Simulation summary

formula; symmetry; system; functional; lowest zone-center optical phonon frequency (negative if imaginary) [cm^-1]
trigonal PtRh; #164; -; r²SCAN; 34.78
rocksalt KF; -; (001) biaxial strain, ε = +2%; PBEsol; 151.5